Simulation summary

## Tl₂Cu(SeO₃)₂ (C2/m)
r2SCAN+rVV10 results
total magnetic moment per atom: 0.00 Bohr magnetons per atom

## Ti₆CoP₂ (P-62m)
DFT (r2SCAN) results
total magnetic moment per atom: 0.00 Bohr magnetons per atom

## Cs2EuI4 (I4/mmm)
r2SCAN+rVV10 results
total magnetic moment per atom: 1.00 Bohr magnetons per atom

## SrY5In3 (P63/mcm)
DFT (r2SCAN) results
total magnetic moment per atom: 0.19 Bohr magnetons per atom

## La2VZnN (P4/mmm)
DFT (r2SCAN) results
total magnetic moment per atom: 0.00 Bohr magnetons per atom

## UNiB₄ (I4/mmm)
DFT (r2SCAN) results
total magnetic moment per atom: 0.00 Bohr magnetons per atom

## Y₄CoAg (C2/c)
DFT (r2SCAN) results
total magnetic moment per atom: 0.00 Bohr magnetons per atom

## Cs₂RbTiF₆ (P-1)
r2SCAN+U results
total magnetic moment per atom: 0.10 Bohr magnetons per atom

## LaRh₂Cu₄ (I4/mmm)
DFT (r2SCAN) results
total magnetic moment per atom: 0.18 Bohr magnetons per atom

## NiPt₅ (P4/mmm)
DFT (r2SCAN) results
total magnetic moment per atom: 0.47 Bohr magnetons per atom

## HfMn4Al (F-43m)
DFT (r2SCAN) results
total magnetic moment per atom: 0.00 Bohr magnetons per atom

## Ti₄Ni₁₅Ga (P4/mmm)
DFT (r2SCAN) results
total magnetic moment per atom: 0.01 Bohr magnetons per atom

## Ti₃CrCo₂ (P4/mmm)
DFT (r2SCAN) results
total magnetic moment per atom: 0.03 Bohr magnetons per atom

## HfRh₂Au (P4/mmm)
DFT (r2SCAN) results
total magnetic moment per atom: 0.10 Bohr magnetons per atom

## V₃PtN (Pm-3m)
DFT (r2SCAN) results
total magnetic moment per atom: 0.00 Bohr magnetons per atom

## NiMnS₄ (Imma)
DFT (r2SCAN) results
total magnetic moment per atom: 0.00 Bohr magnetons per atom

## CdScPuO₆ (P-31c)
r2SCAN+U results
total magnetic moment per atom: 0.11 Bohr magnetons per atom

## Sc₈FeAl₂ (C2/m)
DFT (r2SCAN) results
total magnetic moment per atom: 0.03 Bohr magnetons per atom

## TiNbAs2 (P-3m1)
DFT (r2SCAN) results
total magnetic moment per atom: 0.00 Bohr magnetons per atom

## Co₂PdGa₃ (P4/mmm)
DFT (r2SCAN) results
total magnetic moment per atom: 0.27 Bohr magnetons per atom

## MgTi4S8 (R-3m)
DFT (r2SCAN) results
total magnetic moment per atom: 0.07 Bohr magnetons per atom

## CoPdO₃ (R-3)
r2SCAN+U results
total magnetic moment per atom: 0.00 Bohr magnetons per atom

## VCr₂ (I4/mmm)
DFT (r2SCAN) results
total magnetic moment per atom: 0.00 Bohr magnetons per atom

## KCuMnCl₅ (C2/c)
r2SCAN+U+rVV10 results
total magnetic moment per atom: 0.50 Bohr magnetons per atom